CdZnInAlAs2S2 in P21 by G0W0 with spin-orbit coupling → theoretical band gap Eg 2.16 eV
NiPt6Zn2(310) surface in C2/m, No. 12, slab: large by learned potential, on a structure that it relaxed and DFT didn't → E_ads(H) from an ML potential on its own relaxed geometry without DFT relaxation -0.54 eV, E_ads(O) from an ML potential on its own relaxed geometry without DFT relaxation 0.95 eV, ΔΔE_ads(H − O) with both relaxation and energies from a machine-learning interatomic potential and no DFT relaxation -1.49 eV
Zn3ScN3 in P-3m1 by r²SCAN → calculated density 5.82 g/cm3, decomposition energy ΔEd (compound minus competing phases) 55 meV/atom, atomization energy per atom 3.85 eV atom⁻¹, DOS(EF) 0.16 per eV per atom
Zr3AlO in Pm-3m, No. 221 by r²SCAN → calculated density 6.02 g/cm3, atomization energy per atom 5.97 eV atom⁻¹, DOS(EF) 1.005 per eV per atom
Pd6Cu2AsS in P2, No. 3 by HSE → E_form -0.32 eV atom⁻¹
niobium monoarsenide(001) surface in Pmmn, No. 59 by r²SCAN → electron work function 5.34 eV
InHf2N3 in P-3m1, No. 164 by r²SCAN → shear modulus μ 50 GPa, E-modulus 134 GPa
Zr3Al2Si in Fddd by r²SCAN → calculated density 5.12 g/cm3, decomposition energy ΔEd (compound minus competing phases) 43 meV/atom, atomization energy per atom 5.50 eV atom⁻¹, DOS(EF) 0.58 per eV per atom
Hf2CN in R-3m, No. 166, dilute Cu solute by r²SCAN → Cu solution enthalpy 1.88 eV, enthalpy of dissolution per Cu atom at saturation 1.88 eV, Cu-induced volume change per dopant atom 0.2 Å3, solution enthalpy difference (at saturation minus from the element) 0.00 eV
Sr4Ag2O5 in C2/m, (10-2) surface by r²SCAN → surface energy 0.69 J m-2
VCu(101) surface in P4/nmm, No. 129 by r²SCAN → electron work function 3.45 eV
Sr3Cu2O6 in I4/mmm, No. 139, neutral O vacancy defect (Vac_O) by r²SCAN → change in total cell magnetization due to one vacancy 1.53 μB
PbMg2O4 in P4122, No. 91 by HSE → theoretical lowest direct bandgap 2.92 eV, theoretical Eg^SOC 2.92 eV
CaHf7S12 in C2/m by r²SCAN → shear modulus μ 42 GPa, E-modulus 104 GPa
Na3Sr2YW4Re2O24 in I-4, No. 82 by HSE → net magnetization 0.00 μB/atom
Ag2CdSnSe3S(010) surface in Cm, No. 8 by r²SCAN+rVV10 (remark: perhaps lowered by a distortion) → surface energy 0.53 J m-2
Mg11Zn4VS16 in I4/mmm, No. 139, interstitial H (H_i) by r²SCAN → H–host binding energy for a single guest atom -1.36 eV, V(host + one H atom) − V(host) 9.0 Å3, Δμ_tot of the cell upon incorporation of a single H atom -0.96 μB
K14Zn3As6O(0001) surface in R-3, No. 148 by r²SCAN → adsorption energy of intact CH4 (r²SCAN) -0.20 eV
LiV4O10 in C2/m, No. 12 by r²SCAN → E_form -2.51 eV atom⁻¹
HfPt5In in P4/mmm, No. 123 by LDA → E_form -0.77 eV atom⁻¹
NiAs-type magnesium selenide by DD-r²SCANH with spin-orbit coupling → theoretical band gap Eg 1.68 eV [observed: MgSe (zinc blende, F-43m): band gap = 4.05 eV (300 K)]
Ni4Ga3Sb in R3, No. 146 by r²SCAN+rVV10 → calculated density 8.92 g/cm3, decomposition energy ΔEd (compound minus competing phases) 121 meV/atom, atomization energy per atom 4.20 eV atom⁻¹, DOS(EF) 0.41 per eV per atom
KZnN in I4/mmm, No. 139 by r²SCAN+rVV10 → net magnetization 0.00 μB/atom
Rb2BaSiO4 in P213, No. 198 by r²SCAN → E_form -2.64 eV atom⁻¹